When C16H12FNO2S (P-1) is calculated with r2SCAN+rVV10 shifted to the HSE06 gap, the zero-frequency electronic refractive index is 1.80, the electronic contribution to the dielectric constant is 3.25, the refractive index n (λ = 589 nm) is 1.86, the birefringence in the long-wavelength limit is 0.328, the birefringence at 589 nm is 0.394 and the Abbe number Vd is 19. We ran r2SCAN shifted to the HSE06 gap on O6 Se1 Sr3 (Cc, No. 9) and found that its zero-frequency electronic refractive index is 1.86, its electronic contribution to the dielectric constant is 3.47, its refractive index n (λ = 589 nm) is 1.89, its birefringence in the long-wavelength limit is 0.011, its birefringence at 589 nm is 0.011 and its Abbe number Vd is 47. When sodium barium iridium hydride (NaBaIrH6) (F-43m, No. 216) is calculated with r2SCAN shifted to the HSE06 gap, the zero-frequency electronic refractive index is 1.90, the electronic contribution to the dielectric constant is 3.61, the refractive index n (λ = 589 nm) is 1.94, the Abbe number Vd is 30, the threshold energy for direct absorption of 1 per micrometer is 4.84 eV and the calculated absorption onset relative to the band gap is 0.29 eV. We ran r2SCAN shifted to the HSE06 gap on zirconolite (CaZrTi2O7) (C2/c, No. 15) and found that its zero-frequency electronic refractive index is 2.16, its electronic contribution to the dielectric constant is 4.65, its refractive index n (λ = 589 nm) is 2.22, its birefringence in the long-wavelength limit is 0.104, its birefringence at 589 nm is 0.112 and its Abbe number Vd is 27.